Computed values

We ran DFT-PBEsol on cerium-doped Hf0.5Zr0.5O2 in the polar Pca2_1 phase, Ce on 6.25% of cation sites ((001) thin film, -3% epitaxial strain, one Hf15Zr15Ce2O64 SQS supercell, lowest unconstrained path found for ferroelectric switching of 32 f.u.) (remark: not checked against measurements; the path passes a structure below both polar states) and found that its ferroelectric switching barrier is 31.2 meV per formula unit.

We ran DFT-PBEsol on polar orthorhombic (Pca21) Hf0.5Zr0.5O2 with Sc on 6.25% of the cation sites and compensating vacancies on 1.56% of the O sites (Hf15Zr15Sc2O63 SQS (one configuration), (001) film strained biaxially by -3%, collective polarization reversal, o-t-o path) (remark: not checked against measurements) and found that its ferroelectric switching barrier is 44.3 meV per formula unit, its relative energy of the reversed state (initial state = 0, dopants not redistributed) is 6.5 meV per formula unit and its spontaneous polarisation along c, taken as half the switched charge is 59.2 μC/cm2.

We ran DFT-r2SCAN on polar orthorhombic (Pca21) HfO2 with Mn on 6.25% of the cation sites and compensating vacancies on 3.12% of the O sites (stress-free, one quasi-random Hf30Mn2O62 cell, uniform polarization reversal with the polar and spacer layers swapping roles) (remark: not checked against measurements) and found that its ferroelectric switching barrier is 72.5 meV per formula unit, its relative energy of the reversed state (initial state = 0, dopants not redistributed) is 38.0 meV per formula unit and its spontaneous polarisation along c, taken as half the switched charge is 46.8 μC/cm2.

When polar orthorhombic (Pca2_1) HfO2, Y on 6.25% of cation sites, Ce on 3.12% of cation sites, compensating O vacancies on 1.56% of O sites (fully relaxed at zero stress, one Hf29Y2CeO63 special quasirandom structure, uniform switching path that exchanges the polar and spacer layers) is calculated with HSE06 on r²SCAN+rVV10 geometries (remark: not checked against measurements; may be too low, as this method's own top may lie elsewhere; another path to the same state is lower), the ferroelectric switching barrier is 51.2 meV per formula unit.

We ran DFT-PBEsol on O-deficient orthorhombic Pca2_1 ZrO2 with uncompensated vacancies on 1.56% of the O sites (unclamped Zr32O63 supercell, homogeneous polarization inversion via centrosymmetric Pbcm, O shifting across the cation planes) (remark: not checked against measurements) and found that its ferroelectric switching barrier is 124.1 meV per formula unit, its relative energy of the reversed state (initial state = 0, dopants not redistributed) is 0.1 meV per formula unit and its spontaneous polarisation along c, taken as half the switched charge is 65.3 μC/cm2.

When Y/F co-substituted polar orthorhombic HfO2, Y at 3.12% of the cation sublattice and F at 1.56% of the anion sublattice (zero stress, single Hf31YO63F SQS, homogeneous polarization switching via Pbcm, O ions crossing the cation planes) is calculated with HSE06 on r²SCAN+rVV10 geometries (remark: not checked against measurements), the ferroelectric switching barrier is 195.3 meV per formula unit.

When polar orthorhombic (Pca21) Hf0.5Zr0.5O2 with Ga on 6.25% of the cation sites and compensating vacancies on 1.56% of the O sites ((111) epitaxial film, biaxial strain of -1%, alloy modelled by one Hf15Zr15Ga2O63 SQS, spatially uniform switching where the spacer layers turn polar and the polar layers turn into spacers) is calculated with DFT (LDA) (remark: not checked against measurements), the ferroelectric switching barrier is 33.9 meV per formula unit, the relative energy of the reversed state (initial state = 0, dopants not redistributed) is 20.5 meV per formula unit and the spontaneous polarisation along c, taken as half the switched charge is 47.0 μC/cm2.

When polar orthorhombic (Pca21) HfO2 with Al on 6.25% of the cation sites and compensating vacancies on 1.56% of the O sites ((111) epitaxial film, biaxial strain of -2%, alloy modelled by one Hf30Al2O63 SQS, spatially uniform switching where the spacer layers turn polar and the polar layers turn into spacers) is calculated with DFT-PBEsol (remark: not checked against measurements; the polar phase is strongly distorted; the saddle didn't fully converge), the ferroelectric switching barrier is 25.9 meV per formula unit.

When Nd-doped wurtzite GaN with Nd on 8.33% of cation sites (no applied stress, one quasirandom Ga44Nd4N48 supercell, single-domain homogeneous reversal by way of the h-BN-type structure) is calculated with DFT-PBEsol (remark: not checked against measurements), the ferroelectric switching barrier is 403.7 meV per formula unit, the relative energy of the reversed state (initial state = 0, dopants not redistributed) is 0.8 meV per formula unit and the spontaneous polarisation along c, taken as half the switched charge is 126.3 μC/cm2.

We ran DFT-PBEsol on La-doped wurtzite AlN with La on 8.33% of cation sites ((0001) thin film, in-plane biaxial strain -3%, one Al44La4N48 quasirandom supercell, homogeneous ferroelectric switching along the path through the planar h-BN-like configuration) (remark: not checked against measurements) and found that its ferroelectric switching barrier is 561.2 meV per formula unit, its relative energy of the reversed state (initial state = 0, dopants not redistributed) is 0.3 meV per formula unit and its spontaneous polarisation along c, taken as half the switched charge is 141.2 μC/cm2.

We ran HSE06 on r²SCAN+rVV10 geometries on polar orthorhombic (Pca21) Hf0.5Zr0.5O2 with Sc on 6.25% of the cation sites and F on 3.12% of the anion sites (stress-free, one quasi-random Hf15Zr15Sc2O62F2 cell, uniform polarization reversal with oxygen crossing the cation planes, through Pbcm) (remark: not checked against measurements) and found that its ferroelectric switching barrier is 169.9 meV per formula unit.

We ran r²SCAN+rVV10 on silicon-doped HfO2 in the polar Pca2_1 phase, Si on 6.25% of cation sites (Hf30Si2O64 SQS (one configuration), (111) film strained biaxially by +1%, collective polarization reversal, o-t-o path) (remark: not checked against measurements; the path passes a structure below both polar states; the tetragonal structure is distorted) and found that its ferroelectric switching barrier is 15.8 meV per formula unit.

We ran DFT (LDA) on polar orthorhombic (Pca21) ZrO2 with Y on 6.25% of the cation sites and compensating vacancies on 1.56% of the O sites ((001) thin film, -3% epitaxial strain, one Zr30Y2O63 SQS supercell, lowest unconstrained path found for ferroelectric switching of 32 f.u.) (remark: not checked against measurements; the path passes a structure below both polar states) and found that its ferroelectric switching barrier is 25.9 meV per formula unit.

When Sn-doped polar orthorhombic (Pca2_1) ZrO2 with Sn on 3.12% of the cation sites and uncompensated vacancies on 1.56% of the O sites (fully relaxed at zero stress, one Zr31SnO63 special quasirandom structure, uniform switching path that exchanges the polar and spacer layers) is calculated with DFT-r2SCAN (remark: not checked against measurements), the ferroelectric switching barrier is 45.4 meV per formula unit, the relative energy of the reversed state (initial state = 0, dopants not redistributed) is 20.1 meV per formula unit and the spontaneous polarisation along c, taken as half the switched charge is 48.5 μC/cm2.

We ran DFT-r2SCAN on wurtzite GaN with B on 4.17% of the cation sites (stress-free, one quasi-random Ga46B2N48 cell, uniform polarization reversal through the layered hexagonal structure) (remark: not checked against measurements) and found that its ferroelectric switching barrier is 472.0 meV per formula unit and its relative energy of the reversed state (initial state = 0, dopants not redistributed) is 0.0 meV per formula unit.

We ran DFT (LDA) on polar orthorhombic (Pca21) ZrO2 with Gd on 6.25% of the cation sites and compensating vacancies on 1.56% of the O sites ((111) film at -1% biaxial strain, one quasi-random Zr30Gd2O63 cell, lowest unconstrained path found for polarization reversal in 32 formula units) (remark: not checked against measurements) and found that its ferroelectric switching barrier is 15.5 meV per formula unit.